DFT results

nonpolar o-phase (Pbcn) HfO₂ (111) film with 3 layers of metal ions and vacuum on both sides, indices in the a, b, c = 4.9, 5.7, 5.2 Å setting, adsorbate-free; r2SCAN+rVV10 (remark: not checked against measurements; it may have no barrier to the lower form; only metastable); surface stress along the cell's 7.15 Å edge (positive if tensile): 1.64 N/m; surface stress perpendicular to the cell's 7.15 Å edge (positive if tensile): 1.53 N/m; magnitude of the shear surface stress along the cell's 7.15 Å edge: 0.60 N/m